Computed values

Q: What does HSE06 hybrid DFT give for LaYO3 (P-6m2, hexagonal) (biaxially strained by +1.6% in the (0001) plane, cell otherwise fixed)?
A: The effective mass of electrons is 0.52 m0.

Task: estimate the EV93 result for Cs2LiRhF6 (P-3m1, trigonal) (+2% [11-20] uniaxial strain) (remark: doubtful).
Answer: effective mass of electrons 7.42 m0

Task: estimate the r2SCAN meta-GGA result for MnTiBr6 (R-3, rhombohedral) (remark: doubtful).
Answer: effective mass of electrons 1.37 m0

Task: estimate the r2SCAN+rVV10 result for TlNa4Cl5 (Immm, orthorhombic).
Answer: effective mass of electrons 0.99 m0